First-principles data

Q: What does DD-PBE0 give for molecular N2 trapped interstitially in an amorphous In/Ga/Zn oxide, In:Ga:Zn = 1:3:2 (remark: a learned potential made the glass; not checked against measurements; a lower hop is often missed; one hop doesn't show how mobile it is)?
A: The standard deviation over sites beside voids of the lowest single-hop barrier (charge 0, N2 moves to another place) is 0.91 eV.

Q: What does HSE06 give for molecular H2 trapped interstitially in an amorphous In/Ga/Zn oxide, In:Ga:Zn = 2:2:1 (remark: a learned potential made the glass; not checked against measurements)?
A: The standard deviation over sites beside voids of the lowest single-hop barrier (charge 0, H2 moves to another place) is 0.12 eV.

Q: What does HISS give for the N2 interstitial in amorphous Ga-Zn oxide with a cation ratio of Ga:Zn = 5:1 (remark: a learned potential made the glass; not checked against measurements; a lower hop is often missed; one hop doesn't show how mobile it is)?
A: The standard deviation over sites beside voids of the lowest single-hop barrier (charge 0, N2 moves to another place) is 0.81 eV.